Calculated properties

ZrSe₂S (P2₁/m), temperature: 300, bands: hse06, carriers: electrons, doping: 19 by perturbation theory (r2SCAN) => electronic dielectric constant supplied to AMSET 9.1